DFT results

With MACE-MPA-0 (machine-learned potential), we obtain for tetragonal Ti2Nb2CN3 [No. 123] a c44 of 86.43 GPa, a Poisson's ratio from the Hill-averaged bulk and shear moduli of 0.301, a longitudinal acoustic velocity (polycrystalline average) of 8.203 km s⁻¹, a speed of sound (shear waves, polycrystal) of 4.378 km s⁻¹ and an elastic-constant Debye temperature T_D of 666.6 K.